Within PBEsol, ordered CdS₀.₆Se₀.₄ (Imm2, #44) is found to have a mean atomic volume of 26.0 Å³ per atom.
Within LDA, ZrFe4SiGe (Cmmm) is found to have an electronic density of states near the Fermi level (within about 0.4 eV) of 0.941 states/eV per atom, a spin polarization around the Fermi energy of 1.99 % and a max. atomic spin moment m_s of 1.171 μB.